ordered CdSe₀.₅S₀.₅ [#156] (periodic 3/3 multilayer) was studied in hybrid DFT (HSE06), where its volume per atom equals 27 Å3/atom.

Within hybrid DFT (HSE06), Y2SnGe [Amm2] (1 + 1 superlattice) is found to have a volume per atom of 25 Å3/atom.